Compound  Symmetry  Case  Theory  Remark  Result
spinel FeCr₂S₄  -  under biaxial strain of -1.5% in the (001) plane  GGA-PBE  not the ground state; doubtful  density of electronic states g(E) within roughly 0.4 eV on either side of the Fermi level 0.662 states/eV per atom; spin polarization near the Fermi level -36.92 %
TaMo₂ReS₈  Pmm2, no. 25  under biaxial strain of -0.5% in the (010) plane  r2SCAN+D3(BJ)  -  density of electronic states g(E) within roughly 0.4 eV on either side of the Fermi level 0.370 states/eV per atom; elastic strain energy 0.849 meV atom⁻¹; average in-plane stress (σ_xx + σ_yy)/2 (tensile > 0) -1.349 GPa
HfTa₃O₈  P4/mmm, no. 123  -  GGA-PBE  doubtful  density of electronic states g(E) within roughly 0.4 eV on either side of the Fermi level 0.748 states/eV per atom
Re₂S₃Te  Imm2, no. 44  -  LDA  -  density of electronic states g(E) within roughly 0.4 eV on either side of the Fermi level 0.451 states/eV per atom
TaWMo₂Se₈  Cm, no. 8  uniaxial ε_[001] = +2.25%, ε_⊥ = 0  PBE+D3(BJ)  doubtful  density of electronic states g(E) within roughly 0.4 eV on either side of the Fermi level 0.266 states/eV per atom
eta′-Cu₆Sn₅  -  under biaxial strain of +2% in the (001) plane  GGA-PBEsol  -  density of electronic states g(E) within roughly 0.4 eV on either side of the Fermi level 0.342 states/eV per atom; elastic strain energy 6.486 meV atom⁻¹; average in-plane stress (σ_xx + σ_yy)/2 (tensile > 0) 2.858 GPa
Ti₂TaNi₂Al₁₁  P4mm, no. 99  under biaxial strain of +1% in the (100) plane  GGA-PBEsol  -  density of electronic states g(E) within roughly 0.4 eV on either side of the Fermi level 0.408 states/eV per atom
Si₇C₄Ge₃  R3m, no. 160  at p = 1.5 GPa  SCAN  -  density of electronic states g(E) within roughly 0.4 eV on either side of the Fermi level 0.234 states/eV per atom
W₃Nb₃Al₂C₄  P3m1, no. 156  -  MS2  -  density of electronic states g(E) within roughly 0.4 eV on either side of the Fermi level 0.473 states/eV per atom
PtBiSb  R3, no. 146  under biaxial strain of -0.5% in the (0001) plane  GGA-PBEsol  -  density of electronic states g(E) within roughly 0.4 eV on either side of the Fermi level 0.271 states/eV per atom; elastic strain energy 0.460 meV atom⁻¹; average in-plane stress (σ_xx + σ_yy)/2 (tensile > 0) -0.697 GPa
Hf₃TiAl₂C₂  P6̄m2, no. 187  -  r2SCAN+rVV10  -  density of electronic states g(E) within roughly 0.4 eV on either side of the Fermi level 0.309 states/eV per atom
Ga₄Al₂N₅P  P3m1, no. 156  -  LDA  -  density of electronic states g(E) within roughly 0.4 eV on either side of the Fermi level 0.055 states/eV per atom